Formula; Symmetry; experimental value; Functional; Net moment [μB/atom]
bcc Fe; Im-3m; saturation moment per atom = 2.2 μB (bulk); PBEsol; 2.16